Compound  Symmetry  System  Functional  Result
ordered Mg$_{0.5}$Zn$_{0.5}$O  P3m1  -  DFT-PBE  lattice constant a 3.299 Å; lattice constant c 5.209 Å
AlKF$_4$  -  (100) thin film, with a thickness of about 7 Å, orientation given in the ordered crystal's own axes  DFT-PBE  lattice constant a 3.727 Å; lattice constant b 7.321 Å; mean distance to the nearest neighbour 1.871 Å; height between the outermost atoms 6.674 Å